Computed values

Q: What does r2SCAN meta-GGA give for the sodium silver indium fluoride NaAg2InF6 in P2_1/c?
A: The F 2p PDOS per atom integrated over occupied states is 5.6 and the F 2p-band center vs. VBM (occupied states) is -3.53 eV.

Q: What does r2SCAN meta-GGA give for the Y-Ru-Au compound Y2RuAu in P4/mmm?
A: The Y 4d PDOS per atom integrated over occupied states is 2.1, the yttrium 4d band centre (filled states only, Fermi level at zero) is -2.35 eV, the Ru 4d PDOS per atom integrated over occupied states is 7.5, the ruthenium 4d band centre (filled states only, Fermi level at zero) is -1.89 eV, the Au 5d PDOS per atom integrated over occupied states is 9.6 and the gold 5d band centre (filled states only, Fermi level at zero) is -5.11 eV.

Task: estimate the r2SCAN meta-GGA result for IrO6PdSb in P-31c.
Answer: Pd 4d PDOS per atom integrated over occupied states 8.3, palladium 4d band centre (filled states only, Fermi level at zero) -2.83 eV, Ir 5d PDOS per atom integrated over occupied states 6.5, iridium 5d band centre (filled states only, Fermi level at zero) -4.14 eV, Sb 5s PDOS per atom integrated over occupied states 0.8 and antimony 5s band centre (filled states only, Fermi level at zero) -8.89 eV

Task: estimate the r²SCAN+rVV10 result for C14H10CuN4O6S2 in P-1.
Answer: N 2p PDOS per atom integrated over occupied states 3.2, N 2p-band center vs. VBM (occupied states) -4.55 eV, H 1s PDOS per atom integrated over occupied states 0.6, H 1s-band center vs. VBM (occupied states) -6.57 eV, S 3p PDOS per atom integrated over occupied states 3.5 and S 3p-band center vs. VBM (occupied states) -3.84 eV

Task: estimate the r2SCAN meta-GGA result for the Sr-Cu-Zn compound Sr2Cu5Zn5 in Pmmm.
Answer: Cu 3d PDOS per atom integrated over occupied states 9.8, copper 3d band centre (filled states only, Fermi level at zero) -3.13 eV, Zn 3d PDOS per atom integrated over occupied states 10 and zinc 3d band centre (filled states only, Fermi level at zero) -7.52 eV

Q: What does r2SCAN meta-GGA give for the Ru-Ir-Ga compound Ru5IrGa6 in Immm?
A: The Ru 4d PDOS per atom integrated over occupied states is 7.5, the ruthenium 4d band centre (filled states only, Fermi level at zero) is -2.05 eV, the Ir 5d PDOS per atom integrated over occupied states is 8.1, the iridium 5d band centre (filled states only, Fermi level at zero) is -2.84 eV, the Ga 4s PDOS per atom integrated over occupied states is 0.9 and the gallium 4s band centre (filled states only, Fermi level at zero) is -7.59 eV.

Q: What does r²SCAN+U give for the actinium scandium neptunium oxide AcScNpO6 in P-31c?
A: The Sc 3d PDOS per atom integrated over occupied states is 1.2, the Sc 3d-band center vs. VBM (occupied states) is -2.47 eV, the Ac 6d PDOS per atom integrated over occupied states is 0.9, the Ac 6d-band center vs. VBM (occupied states) is -2.64 eV, the Ac 5f PDOS per atom integrated over occupied states is 0.4 and the Ac 5f-band center vs. VBM (occupied states) is -1.93 eV.

Task: estimate the r²SCAN+rVV10 result for the Mg-Zn-Bi compound Mg2ZnBi2 in Ibam.
Answer: Zn 3d PDOS per atom integrated over occupied states 10, zinc 3d band centre (filled states only, Fermi level at zero) -7.87 eV, Bi 6s PDOS per atom integrated over occupied states 1.9, bismuth 6s band centre (filled states only, Fermi level at zero) -11.08 eV, Bi 6p PDOS per atom integrated over occupied states 4.5 and bismuth 6p band centre (filled states only, Fermi level at zero) -2.64 eV

Q: What does r²SCAN+rVV10 give for the rubidium plutonium telluride Rb2PuTe3 in C2/m?
A: The Rb 4p PDOS per atom integrated over occupied states is 6.0, the Rb 4p-band center vs. VBM (occupied states) is -10.72 eV, the Pu 6d PDOS per atom integrated over occupied states is 2.4, the Pu 5f PDOS per atom integrated over occupied states is 5.2, the Pu 5f-band center vs. VBM (occupied states) is -1.18 eV and the Te 5s PDOS per atom integrated over occupied states is 1.7.

Task: estimate the r²SCAN+rVV10 result for La2Fe2I in P63/mmc.
Answer: La 5d PDOS per atom integrated over occupied states 2.3, lanthanum 5d band centre (filled states only, Fermi level at zero) -2.07 eV, La 4f PDOS per atom integrated over occupied states 0.2, lanthanum 4f band centre (filled states only, Fermi level at zero) -1.61 eV, Fe 3d PDOS per atom integrated over occupied states 6.8 and iron 3d band centre (filled states only, Fermi level at zero) -2.29 eV

Task: estimate the r2SCAN meta-GGA result for AlTiTaO6 in P42nm.
Answer: Al 3p PDOS per atom integrated over occupied states 0.6, Al 3p-band center vs. VBM (occupied states) -4.52 eV, Ti 3d PDOS per atom integrated over occupied states 1.9, Ti 3d-band center vs. VBM (occupied states) -3.75 eV, Ta 5d PDOS per atom integrated over occupied states 2.3 and Ta 5d-band center vs. VBM (occupied states) -4.31 eV

Q: What does r²SCAN+U give for the strontium manganese tin oxide Sr2MnSnO6 in P4/mmm?
A: The Mn 3d PDOS per atom integrated over occupied states is 4.8, the Mn 3d-band center vs. VBM (occupied states) is -4.16 eV, the Sn 5s PDOS per atom integrated over occupied states is 0.5, the Sn 5s-band center vs. VBM (occupied states) is -7.23 eV, the Sn 5p PDOS per atom integrated over occupied states is 0.9 and the Sn 5p-band center vs. VBM (occupied states) is -4.38 eV.